Simulation summary

- CH3CH2OH* dissociation to CH3CH2O* + H* on O/Ru(0001) with 9.8 O atoms/nm², 1.02 nm² cell: r2SCAN+rVV10//rev-vdW-DF2 (remark: the same calculation in rev-vdW-DF2 missed its lab check on clean surfaces' barriers; any barrier to entering the layer is left out) transition-state energy relative to the gas-phase reactant -0.09 eV